YSc7Cr8Te8O48 [P-1] / r²SCAN+U / atomic volume 11.3 Å^3/atom
Cs2RuO4 [Pnma] / r²SCAN+rVV10 / atomic volume 21.8 Å^3/atom